| crystal | symmetry | case | theory | remark | result |
|---|---|---|---|---|---|
| 2-atom Mo cluster on β-Si3N4(0001) with 6.0 Si-H and 6.0 NH per nm² | - | lowest form found, including any reaction with the surface | HSE06+D3(BJ)//r²SCAN+rVV10 | the same calculation in r2SCAN+rVV10 missed its lab check; it reacts with the surface, and a lower structure may well be missing | binding energy per atom against isolated adatoms (positive if bound) 1.65 eV; binding energy per atom against free atoms (positive if bound) 2.75 eV |
| isolated neutral Cl–Sn atom pair | - | lowest electronic state found, the interaction energy over the bare nuclei's repulsion | scalar-relativistic r²SCAN | not checked against measurements | screening function (2 Å apart) -0.000421; screening function (2.2 Å apart) -0.000685 |
| amorphous In-Ga-Zn oxide (In:Ga:Zn = 5:1:6) | - | O atom (neighbours Zn at 1.97 Å (which has 3 O), Zn at 1.99 Å (4 O), Zn at 2.00 Å (4 O), In at 2.33 Å (6 O); 2.31 Å from the defect) at an O vacancy (charge +1; the missing O was bonded to 4 Zn; nearest metals Zn at 1.8 Å, Zn at 1.8 Å, Zn at 1.9 Å, Zn at 2.1 Å and Ga at 3.4 Å) | HSE06 on r²SCAN geometries | not checked against measurements; a learned potential made the glass; it may ionize in a larger cell; this form is never the stable one in HSE06 | isotropic ¹⁷O hyperfine coupling -50.0 MHz; principal ¹⁷O hyperfine value (smallest in size) -42.5 MHz; principal ¹⁷O hyperfine value (middle in size) -42.7 MHz; principal ¹⁷O hyperfine value (largest in size) -64.8 MHz |
| α-cristobalite SiO2(101) with 4.9 single silanols per nm² | - | ordered monolayer of the aminosilane C15H36N2Si (O-H* + R-SiMe2(NMe2) → O-SiMe2R* + HNMe2, R = 11-aminoundecyl), 2.45 molecules per nm², 2 per cell | BEEF-vdW on rev-vdW-DF2 geometries | this kind of calculation missed its lab check; such changes were mostly too negative | change in work function on coating (the step in the vacuum level, with no band bending) -1.49 eV |
| bromellite (BeO) | - | point defect C<sub>O</sub> | DD-RSH-CAM | an unsure finite-size correction; the carriers may be the host's own; a charge may not be stable; the host's gap may be too wide | transition level above valence band (+6/+4) 2.21 eV; transition level below conduction band (+6/+4) 9.46 eV |
| MgCp2 adsorbed on Ir(111), with a quarter layer of O in fcc hollows (2×2) | - | coverage 0.98 per nm², intact | r²SCAN+rVV10 | partly dissociated, with a bond stretched by over 18% | deformation energy of the surface 0.47 eV; deformation energy of the adsorbate 3.44 eV; interaction energy of the deformed adsorbate and surface -6.23 eV; nonlocal dispersion term of the adsorption energy -1.03 eV |
| monoclinic O<sub>2</sub>Zr | P2<sub>1</sub>/c | (V<sub>O</sub>–V<sub>Zr</sub>) defect complex, charge -3, spin 1/2, on the O site with 3 Zr at a mean 2.09 Å, about C1 symmetry, nucleus: Zr with 6 O at 2.05 to 2.27 Å, 3.43 Å from the atom with the most spin | DD-PBE0 on HSE06 geometries | - | net spin on the atom (in its Voronoi cell) 0.286 electrons |
| the gas-phase reaction Sc(tBu)3 → ScH(tBu)2 + Me2C=CH2 | - | - | PBE0-D3(BJ) | not checked against measurements; the saddle lies below the separated products | activation enthalpy at 298 K (one step) 71.6 kJ/mol; activation entropy at 298 K and 1 bar (one step) -2 J/(mol K) |
| MgO | Fm-3m | C on O's site, charge +4, atom: C with 3 O at 1.47 Å and 4 Mg at 2.14 to 2.24 Å, part of the defect | PBEsol ΔSCF on r²SCAN geometries | such values missed their lab check | core-level C 1s binding-energy shift (relative to C on O's site at charge -2) 12.23 eV |
| 4H-CSi | P6<sub>3</sub>mc | point defect Au<sub>C</sub>, 4H polytype, hexagonal (h) C site, charge +3, no free-carrier scattering, 1e20 defects/cm³, averaged over directions | HSE06 (partly with r²SCAN force constants) + T-matrix and Boltzmann transport | the same calculation in r2SCAN missed its lab check on dopants that give free carriers; the defect's scattering is probably a little low; from a small supercell, whose images affect the defect strongly | lattice thermal conductivity at 300 K (with only the defect's force-constant change) 211 W/(m K) |
| NiAl (CsCl prototype), Σ3 (111)[1-10] symmetric tilt grain boundary, Cu on Al site | - | one solute atom per 0.57 nm² | DFT (PBEsol) | not checked against measurements | Rice-Wang change in the work of separation per solute atom (negative if embrittling) (solute at its most stable site on either fracture surface) -0.01 eV |
| homogeneous gas reaction in which Ru(CO)<sub>4</sub> oxidatively adds CH<sub>3</sub>OH to afford RuH(CH<sub>3</sub>O)(CO)<sub>4</sub> | - | - | PW6B95-D3(BJ)//ωB97X-D3(BJ) | the same calculation in ωB97M-V missed its lab check on activation energies | activation enthalpy at 298 K (from separated reactants, singlet path) 81.2 kJ/mol |